According to GGA-PBE, Hf2Ti2NbC3N2 (Imm2) (remark: doubtful: it includes the strain energy of another functional's geometry) has an energy relative to the composition-weighted average of Hf2Ti2NbN5 and Hf2Ti2NbC5 in their Imm2 forms of -44.69 meV atom⁻¹.